Computed values

crystal & case & functional & remark & result \\
\hline
a free-standing (100) film of 6 cation layers cut from non-polar orthorhombic (Pbcn) HfO2 & indexed on a 4.9 × 5.7 × 5.2 Å cell, with 1 H2O taken up on each face per 30 Å² cell & one-shot HSE06 on r2SCAN+rVV10 orbitals and geometries & the same calculation in r2SCAN+rVV10 missed its lab check & surface energy per unit area (mean of both faces, relative to the crystal and free H2O at 0 K) 0.91 J/m2; integral adsorption energy per H$_{2}$O, starting from the uncovered film (negative for exothermic uptake) -1.929 eV \\
OH-terminated a-SiO$_{2}$ (4.1 groups/nm²) following O–H* + Ru(tmm)(CO)$_{3}$(g) → O–Ru(CO)$_{3}$(tmm·H)* & H2 adsorbed, lateral cell area 1.45 nm², under 10 Pa of gas & transition-state theory on ωB97M-V//r2SCAN+rVV10 & not checked against measurements; one patch of a glass that a learned potential made; the slab has a lower form & log10 of the equilibrium site occupancy (fraction of sites) by the intact molecule at 250 °C, neglecting reactions -7.9 \\